First-principles data

## ditantalum carbide (Ta₂C), thin film exposing the (101̄0) face, t ≈ 8 Å, outermost Ta atoms replaced with V
DFT-PBE results
density of states within about 0.2 eV of the Fermi level: 0.699 states/eV per atom
spin polarisation near the Fermi level: 16.24 %
largest spin moment on one atom: 1.188 μB

## WGeSi in #107, (110)-oriented surface, film 7.0 angstroms in thickness
DFT-PBE results
surface energy: 1.91 J/m²

## C14 TiMn₂
DFT (LDA) results
density of states within about 0.4 eV of the Fermi level: 1.286 states/eV per atom

## SiGe in #6, Bi on the Si site (site 3 of 6), 1 of 12 replaced
DFT-PBE results
calculated gap between filled and empty levels: 0.000 eV

## calcium aluminum germanide (CaAl₂Ge₂) in #164, (101̄1)-oriented surface, film 6.5 angstroms in thickness
DFT-PBEsol results
remark: doubtful: it includes the strain energy of another functional's geometry
surface energy: 0.99 J/m²

## europium lead telluride (EuPb₃Te₄) in #221, Sb on the Te site (next to 6 Pb), 6.25% Sb doping
revPBE results
remark: doubtful
net spin moment of the cell: 27.75 μB
largest spin moment on one atom: 6.993 μB

## Ti₂ZrCN₂ in #156, (112̄0)-oriented surface, film 7.7 angstroms in thickness
DFT-PBEsol results
density of states within about 0.2 eV of the Fermi level: 0.376 states/eV per atom

## CaFe2PAs in I4mm, neutral P vacancy, 25-atom cell
DFT (LDA) results
remark: doubtful
density of states within about 0.4 eV of the Fermi level: 0.687 states/eV per atom
spin polarisation near the Fermi level: -11.68 %
net spin moment of the cell: 5.077 μB
largest spin moment on one atom: 1.888 μB